Simulation summary

When Sr4N2FBr in R-3m is calculated with PET-MAD-S 1.6 (machine-learned potential), the bulk modulus K is 50 GPa.
We ran r2SCAN meta-GGA on Ga5LaNi in P4/mmm (remark: without LO-TO splitting) and found that its maximum zone-center phonon frequency (no LO-TO splitting) is 219 cm^-1.